| compound | case | method | remark | charge-state transition level (+1/-1) referenced to the VBM [eV] |
|---|---|---|---|---|
| N on O's site in amorphous InGaZnO4 of low density (5.24 g/cm³) | at an O site originally bonded to Ga at 1.91 Å, Zn at 1.95 Å, In at 2.17 Å | HSE06 | a learned potential made the glass; not checked against measurements, and a related check on crystals missed; one site in one model | 1.20 |